Li2ZnMo2O8 (R3, rhombohedral) / r2SCAN+U / bulk modulus K: 22 GPa
PbBiAlTiO6 (P42/m, tetragonal) / a learned potential, on slabs that it relaxed and DFT didn't / weighted surface energy ⟨γ⟩ from the Wulff construction (slabs optimised with an ML potential, not with DFT): 0.74 J/m2 / relative area of the predominant {hkl} family on the equilibrium crystal shape (ECS), from MLIP-optimized slabs without DFT reoptimization: 58 % / equilibrium morphology flatness from MLFF-optimised slabs without DFT re-optimisation: 1 / elongation of the equilibrium crystal shape from slabs relaxed with a machine-learned potential rather than DFT: 1.18 / sphericity of the equilibrium crystal shape from slabs relaxed with a machine-learning potential rather than DFT: 0.88
fersmite (CaNb2O6), H_{i} center / derived from HSE06, and from the study of a defect (r2SCAN, against HSE06's band edges) / energy of formation of singly positively charged hydrogen with the Fermi energy at the hydrogen donor level: 1.77 eV
Na3CuAl4O8 (P1) / r2SCAN / calculated band gap: 1.34 eV
Pt4InSn3 (P63/mmc, hexagonal), (21-30) facet / r2SCAN / surface energy: 1.15 J/m2
LaVO3 (Pnma) / r2SCAN / modulus of rigidity (G): 86 GPa / modulus of elasticity: 223 GPa
Hf4ZnGa11 (P4mm, tetragonal), (114) facet / r2SCAN / surface energy: 1.22 J/m2
Ba2Ca13Pt6In3 (C2/m) / r2SCAN / formation energy: -0.76 eV per atom
Rb3PbLa4Ta5O21 (P21/m, monoclinic) / r2SCAN / bulk modulus K: 52 GPa
CrNbMo2O10 (Pmc21, orthorhombic) / r2SCAN+U / formation energy: -2.26 eV per atom
Ti3W2O12 (C2/m, monoclinic) / r2SCAN+U / magnetic moment: 0.00 μB per atom
PbSbF7 (P21, monoclinic) / HSE06 / calculated band gap: 4.89 eV